1. bare Ni(111) substrate, ordered monolayer of the thiol C6HF5S (R-SH → RS* + ½ H2, R = pentafluorophenyl), 3.85 molecules per nm², 2 per cell: BEEF-vdW on rev-vdW-DF2 geometries (remark: not checked against measurements; uncertain by about 0.2 μB) spin moment change Δm_s of the FM slab on coating -0.4 μB per molecule
2. bare Co(0001) substrate, ordered monolayer of the phosphonic acid C7H9O3P (R-PO(OH)2 → RPO3H* + ½ H2, R = benzyl), 4.76 molecules per nm², 2 per cell: optB88-vdW on rev-vdW-DF2 geometries (remark: not checked against measurements; uncertain by about 0.2 μB) spin moment change Δm_s of the FM slab on coating -0.1 μB per molecule